Computed values

| formula | symmetry | case | experimental value | theory | remark | surface energy [J/m²] |
|---|---|---|---|---|---|---|
| (010) SiO2 surface | Cc | 8.8 Å thin film | SiO2 (amorphous): mean surface energy 0.27 J/m² (surface enthalpy) | Vashishta (force field) | - | 0.21 |
| (100) AlCoAg surface | I4mm | 8.7 Å thin film | - | RPBE | doubtful: it includes the strain energy of another functional's geometry | 1.36 |